formula & case & theory & remark & result \\
\hline
sapphire (aluminium oxide) & H–Y defect pair (H(i)–Y(Al)), q = -1 & r2SCAN meta-GGA & such values missed their lab check, which had only other elements & defect-induced change in the 2p binding energy of one aluminum atom 2.5 Å from the center of the defect (initial-state model, relative to the perfect crystal) -0.33 eV; defect-induced change in the 2p binding energy of one aluminum atom 2.9 Å from the center of the defect (initial-state model, relative to the perfect crystal) -0.37 eV; initial-state chemical shift of the Al 2p binding energy with respect to the defect-free host, averaged over 3 atoms located 3.0 Å from the center of the defect -0.36 eV \\
AlN (aluminium nitride) & vacancy–Y defect pair (Vac(N)–Y(Al)), q = +1 & r2SCAN meta-GGA & such values missed their lab check, which had only other elements & initial-state chemical shift of the Al 2p binding energy with respect to the defect-free host, averaged over 2 atoms located 2.4 Å from the center of the defect 0.97 eV; defect-induced change in the 2p binding energy of one aluminum atom 2.5 Å from the center of the defect (initial-state model, relative to the perfect crystal) 1.04 eV; initial-state chemical shift of the Al 2p binding energy with respect to the defect-free host, averaged over 2 atoms located 3.3 Å from the center of the defect 0.42 eV \\